the fcc Rh(111) / 4 atomic planes of CsCl-type NiAl(110) / fcc Rh(111) junction (listed from the bottom up, matched at 13:7:13 surface cells, strained by up to 1%, close-packed rows parallel, the two leads twinned) was studied in GGA-PBEsol (remark: the same calculation in r2SCAN missed its lab check; an idealized interface), where its work of adhesion per unit area of the upper Rh to the NiAl equals 4.34 J m⁻².

the bcc Mo(110) / Al-terminated θ-CuAl2(110) junction (listed from the bottom up, matched at 11:4 surface cells, strained by up to 2.6%, each crystal's close-packed rows turned from the last one's by 13°) was studied in RPBE (remark: the same calculation in r2SCAN missed its lab check; an idealized interface; a lower structure may exist), where its Wa for CuAl2 over Mo equals 2.84 J m⁻².

the TaN(111) (B1, Ta-terminated)/Ir(111) (A1) heterojunction (listed bottom to top, common cell with 3:4 surface unit cells, peak strain 0.5%, successive crystals' close-packed directions rotated 30°) was studied in GGA-PBEsol (remark: the same calculation in r2SCAN missed its lab check; an idealized interface), where its adhesion energy of iridium on TaN equals 6.25 J m⁻².

Within r²SCAN, the Mo2N (fcc metal with ordered N in half of its octahedral holes)(001) / fcc Ir(111) junction (listed bottom to top, common cell with 6:17 surface unit cells, peak strain 1.6%, successive crystals' close-packed directions rotated 4°) (remark: this method missed its lab check; an idealized interface; it has moments that may be an artifact; a lower structure may exist) is found to have an adhesion energy of iridium on Mo2N of 3.73 J m⁻².

Within r²SCAN, the CsCl-type RuAl(110) / MnP-type NiSi(010) junction (listed from the bottom up, matched at 9:4 surface cells, strained by up to 2%, each crystal's close-packed rows turned from the last one's by 9°) (remark: this method missed its lab check; an idealized interface; it has moments that may be an artifact; a lower structure may exist) is found to have a work of adhesion Wad of the RuAl (lower)/NiSi (upper) interface of 4.17 J m⁻².

the C11b MoSi2(110) / one sheet of h-BN / C11b MoSi2(110) junction (listed from the bottom up, matched at 1:3:1 surface cells, strained by up to 2.2%, close-packed rows parallel, taking the sheet's zigzag rows) was studied in rev-vdW-DF2 (remark: the same calculation in r2SCAN missed its lab check; an idealized interface), where its work of adhesion (between the h-BN and the upper MoSi2) equals 0.79 J/m².

the Rh/TaN/Rh sandwich with fcc (111) metal and a 11-plane, Ta-terminated B1 TaN(111) interlayer (stacking sequence from the bottom, 4:3:4 surface-cell match, coherency strain at most 0.1%, relative azimuthal rotation of close-packed rows between neighbours 30° then 30°, twin relationship between the leads) was studied in r²SCAN (remark: this method missed its lab check; an idealized interface; it has moments that may be an artifact; a lower structure may exist), where its work of adhesion per unit area of the upper Rh to the TaN equals 5.95 J m⁻².

the Cu(111)/LaSi2(100) interface (fcc/ThSi2 structure) (listed bottom to top, common cell with 22:2 surface unit cells, peak strain 2.5%, successive crystals' close-packed directions rotated 12°) was studied in RPBE (remark: the same calculation in r2SCAN missed its lab check; an idealized interface), where its Wa for LaSi2 over Cu equals 1.45 J m⁻².